DFT results

At the DFT-r2SCAN level, Ag₅BaGa₂ (space group Immm) shows a stiffness coefficient c44 of 8.3 GPa, a stiffness coefficient c55 of 29.0 GPa and a stiffness coefficient c66 of 22.7 GPa.